formula & symmetry & case & method & calculated band gap [eV] \\
\hline
K2SnHfSe4 & P2/m & sheared by +2.25% between the [100] and [010] axes & HISS+SOC & 0.73 \\
In4SeS3 & Cm & (100) in-plane biaxial strain of +1% & r2SCAN50 & 3.47 \\
BaCuInSi2 & I-4m2 & same cell size and shape as BaCuAlSi2 & HSE06 hybrid DFT & 0.00 \\
In4Al2AsP5 & P3m1 & - & HSE06 hybrid DFT & 1.52 \\